Calculated properties

compound; theory; intra-adsorbate C–H bond length [Å]; intra-adsorbate C–Si bond length [Å]; longest silicon-fluorine bond length in the adsorbate [Å]
SiF3CH3 adsorbed on Ir(111); rev-vdW-DF2; 1.10; 1.83; 1.60